compound, space group, case, method, result
macedonite (PbTiO3), -, Ce atom occupying a Pb lattice site, DD-RSH-CAM, dNN(Ce–O) at q = +2 2.26 Å; off-centre displacement of the Ce atom at charge +2 0.15 Å; dNN(Ce–O) at q = +1 2.43 Å; off-centre displacement of the Ce atom at charge +1 0.03 Å
ordered Hf0.5Zr0.5O2, "Cmmm, orthorhombic", Ce atom occupying a Zr lattice site, DFT-HSE06, dNN(Ce–O) at q = 0 2.19 Å; off-centre displacement of the Ce atom at charge 0 0.00 Å; dNN(Ce–O) at q = -1 2.27 Å; off-centre displacement of the Ce atom at charge -1 0.00 Å